First-principles data

crystal & case & theory & remark & result \\
\hline
monoclinic gallia & ($\mathrm{S_{O}}$–$\mathrm{Vac_{Ga}}$) defect complex, charge -3, on the Ga site with 4 O at 1.84 to 1.87 Å, the Ga site with 4 O at 1.84 to 1.87 Å, the Ga site with 4 O at 1.84 to 1.87 Å and the O site with 3 Ga at 1.84 to 1.94 Å, atom: Ga with 5 O at 1.95 to 2.12 Å and 1 S at 2.23 Å, 2.2 Å from the defect & HSE06 ΔSCF on r2SCAN geometries & such values missed their lab check, which had only other elements & Ga 2p binding energy shift with respect to the corresponding site in the pristine bulk -0.97 eV; Ga 2p binding energy minus its site-averaged value in the defect-free lattice -1.01 eV \\
a-InGaZnO (In:Ga:Zn = 1:1:2) & Ga atom (neighbours O at 1.87, 1.89, 1.91 and 2.17 Å; H at 1.69 Å; nearest metal Zn at 2.93 Å; 1.69 Å from the defect) at an O vacancy with one H 2.4 Å away (charge -1; as H on metal; the missing O was bonded to 1 In, 1 Ga and 2 Zn; the metals nearest to the vacant site are Zn at 1.5 Å, Zn at 1.6 Å, In at 2.0 Å, Ga at 3.0 Å and Ga at 3.6 Å) & LAK ΔSCF on r2SCAN geometries & not checked against measurements; a learned potential made the glass; it may ionize in a larger cell; metals trap two of the electrons, and in HSE06 such forms are almost never as stable as charge +1; includes a lasting rearrangement of the glass; without the cell's charged background, about 0.2 eV higher per unit of positive charge & Ga 2p BE shift vs. mean Ga BE of the defect-free film -0.25 eV \\
amorphous In-Ga oxide (In:Ga = 2:1) & Ga atom (with a share of the trapped electrons; neighbours O at 1.93, 1.94, 2.02 and 2.04 Å; nearest metal In at 2.80 Å; 3.29 Å from the defect) at interstitial H (charge -1; as a hydroxyl; nearest metals Ga at 2.5 Å, In at 2.7 Å, In at 2.8 Å, In at 3.0 Å and In at 3.1 Å) & LAK ΔSCF on r2SCAN geometries & not checked against measurements; a learned potential made the glass; it may ionize in a larger cell; metals trap two of the electrons, and in HSE06 such forms are almost never as stable as charge +1; includes a lasting rearrangement of the glass; without the cell's charged background, about 0.2 eV higher per unit of positive charge & Ga 2p BE shift vs. mean Ga BE of the defect-free film -0.61 eV \\